DFT results

Formula & System & Method & Remark & Bond length Cu-H [Å] & Shortest bond length Cu-Cu [Å] & Longest bond length Cu-Cu [Å] & Bond length Cu-Si (to the adsorbate) [Å] \\
\hline
clean Cu(111) surface & surface Cu atom (bonded to H and 9 Cu, and to Si of the adsorbate; level with the adsorbate-free surface's top heavy atom; one of 2 alike) beside intact adsorbed Si2H6, coverage = 1.14/nm2 & r²SCAN+rVV10 & partly dissociated, with a bond stretched by over 18%; at best metastable, as a reacted form is lower & 1.71 & 2.46 & 2.66 & 2.31 \\